[HSE06] CsLiSeO3·2H2O (Cm, monoclinic): calculated lowest direct bandgap = 6.28 eV, calculated band gap with SOC = 5.91 eV
[r2SCAN] Au1 Ca2 Ga7 (P-4m2, tetragonal): Ga–Ga nearest-neighbor distance = 2.46 Å, Au–Ga nearest-neighbor distance = 2.60 Å, Ca–Ga nearest-neighbor distance = 3.23 Å
[r2SCAN] Y2TiPt3Si4 (P-4m2): main component Vzz of the EFG tensor at Y = 2.86 ×10²¹ V/m², Y quadrupolar asymmetry parameter ηQ = 0.67, main component Vzz of the EFG tensor at Ti = -0.41 ×10²¹ V/m², Ti quadrupolar asymmetry parameter ηQ = 0.00, modulus of the titanium nuclear quadrupole coupling e²Qq/h = 2.47 MHz, highest Ti NQR frequency = 0.529 MHz
[r2SCAN+rVV10] C16H32Cl2Ga2N2O2 (P-1, triclinic): hull distance = 143 meV per atom, cohesion energy = 4.25 eV atom⁻¹, crystallographic density Dx = 1.55 g/cm³
[r2SCAN] B2 Co2 Nb1 (I4/mmm, tetragonal): bulk modulus B = 300 GPa
[r2SCAN with spin–orbit coupling] Ca1 Cs3 F9 Sr2 (P-3m1, trigonal): r2SCAN+SOC band gap = 7.45 eV
[r2SCAN+rVV10] As2 O1 Se1 Sr5 (Cmc21, orthorhombic): m*_DOS (electrons) = 0.30 m_e, conduction-band effective DOS at room temperature = 4.2e+18 per cm³, energy separation to the next conduction band = 0.16 eV, hole effective mass mh* = 0.46 m_e, hole DOS mass mdh = 0.96 m_e, VB effective density of states at room temperature = 2.4e+19 per cm³
[r2SCAN] Au1 O8 Ru1 S2 (P-1, triclinic): ⟨q_Bader⟩(Au) = 0.61 e, ⟨q_Bader⟩(Ru) = 1.74 e, ⟨q_Bader⟩(S) = 4.06 e, ⟨q_Bader⟩(O) = -1.31 e
[r2SCAN] F6 Ir1 Li1 (R-3, rhombohedral): average QTAIM atomic volume of Li = 3.0 Å3, average QTAIM atomic volume of Ir = 10.8 Å3, average QTAIM atomic volume of F = 14.1 Å3
[HSE06] Ag1 F6 U1 (R-3, rhombohedral): calculated lowest direct bandgap = 3.80 eV
[r2SCAN] Cs3 O8 P2 Pu1 (C2/m, monoclinic): magnitude of ms(Pu) with SOC = 4.28 Bohr magnetons, total ms (with SOC) = 4.86 μB per formula unit
[r2SCAN+rVV10] Ba1 Rh1 (R-3m, rhombohedral): plasma frequency ωp = 2.50 eV, vF,rms = 2.80 ×10⁵ m/s, product of resistivity and mean free path = 26.3 ×10⁻¹⁶ Ω m², lowest plasma frequency ωp = 1.46 eV, plasma frequency along the direction where it is highest = 2.88 eV, resistivity–mean free path product along the best axis = 19.0 ×10⁻¹⁶ Ω m²